- tetragonal ytterbium nickel phosphide (YbNi₂P₂) (I4/mmm, #139), (100) slab, 11.5 Å thick film: HSE06 hybrid DFT E_vac − E_F 4.01 eV
- orthorhombic hafnium cobalt germanide (HfCoGe) (Pnma, #62), (001) slab, 14.2 Å thick film: MS1 (remark: doubtful: it includes the strain energy of another functional's geometry) surface energy γ 2.69 J/m^2
- tetragonal silver germanide (Ag₈Ge) (I4/mmm, #139), (100) slab, 17.2 Å thick film: DFT-LDA computed electronic band gap 0.00 eV
- orthorhombic TiTa₅W₆ intermetallic (Immm, #71): DFT (PBEsol) θ_D from elastic constants 275.1 K